Simulation summary

With transition-state theory on RPBE with r²SCAN+rVV10's prefactor, we obtain for a single Nb adatom on bare NiAl(110) (remark: the same calculation in r2SCAN+rVV10 missed its lab check on barriers) an adatom hop rate per path along the second-easiest diffusion direction at 25 °C of 4.4 s⁻¹, an adatom hop rate per path along the second-easiest diffusion direction at 100 °C of 1200 s⁻¹, an adatom hop rate per path along the second-easiest diffusion direction at 250 °C of 700000 s⁻¹ and an adatom hop rate per path along the second-easiest diffusion direction at 400 °C of 2.4e+07 s⁻¹.